a-GaZnO (Ga:Zn = 2:1), Ga atom (bonded to 4 O; 4.00 Å from the defect) at interstitial H (charge +1; as a hydroxyl; nearest metals Ga at 2.3 Å, Zn at 2.5 Å, Zn at 2.5 Å, Ga at 2.9 Å and Ga at 3.1 Å)
functional: LAK on r²SCAN geometries
remark: such values missed their lab check; a learned potential made the glass
quadrupole coupling C_Q of ⁷¹Ga: -10.6 MHz